LAK predicts that SrPb$_3$Sb$_2$O (No. 44) (remark: doubtful: it includes the strain energy of another functional's geometry) has a formation energy referenced to the I4mm phases of Sr$_4$Sb$_2$O and Pb$_4$Sb$_2$O of -53.19 meV per atom.